crystal; space group; system; theory; atomic volume [Å^3/atom]
Al₁₆Cu₁₆SiTe₁₆S₁₅; P1; spin-unpolarized; B3LYP; 24.1